Computed values

| compound | case | method | remark | result |
|---|---|---|---|---|
| freestanding (001)-oriented antipolar Pbca ZrO2 thin film with a thickness of 6 cation layers | indexed on a 10.1 × 5.3 × 5.1 Å cell, bare, doped with 1 Al for Zr and 1 interstitial H per 53 Å² cell, dopants in the middle layers | LDA on r2SCAN+rVV10 geometries | not checked against measurements; includes a lasting rearrangement of the host; includes a rearrangement of a face | solution energy (corundum and H2O consumed, monoclinic ZrO2 formed) 0.908 eV per Al; magnitude of the change in the vacuum-level step ΔE_vac due to doping 0.98 eV |
| isolated slab with 6 metal-atom layers built from bulk P21/c HfO2 in the (-111) orientation | both faces carrying 2 H2O each, Al-doped (2 Al for Hf, 1 V_O) per 44 Å² cell, dopants in the middle of the film | r2SCAN on r2SCAN+rVV10 geometries | not checked against measurements | Al solution energy referenced to α-Al2O3 and m-HfO2 1.493 eV per Al |